According to hybrid DFT (HSE06), chromium at the boron position in c-BP has a distance between Cr and its nearest neighbor P in the +1 charge state of 2.17 Å, a Cr off-site displacement, q = +1 of 0.16 Å, a distance between Cr and its nearest neighbor P in the 0 charge state of 2.19 Å, a Cr off-site displacement, q = 0 of 0.13 Å, a distance between Cr and its nearest neighbor P in the -1 charge state of 2.18 Å and a Cr off-site displacement, q = -1 of 0.10 Å.
According to r2SCAN+rVV10, chromium at the indium position in zinc blende InP has a distance between Cr and its nearest neighbor P in the +1 charge state of 2.34 Å, a Cr off-site displacement, q = +1 of 0.06 Å, a distance between Cr and its nearest neighbor P in the 0 charge state of 2.37 Å, a Cr off-site displacement, q = 0 of 0.04 Å, a distance between Cr and its nearest neighbor P in the -1 charge state of 2.39 Å and a Cr off-site displacement, q = -1 of 0.03 Å.
At the hybrid DFT (HSE06) level, a chromium interstitial defect in B3 AlP shows a distance between Cr and its nearest neighbor P in the +2 charge state of 2.37 Å and a distance between Cr and its nearest neighbor P in the +1 charge state of 2.43 Å.